## B20 AuBe
RPA on RPBE's orbitals, for r2SCAN's lowest face results
RPA surface energy: 1.46 J/m^2

## ScNi (Pm-3m)
RPA on RPBE's orbitals, for r2SCAN's lowest face results
RPA surface energy: 1.59 J/m^2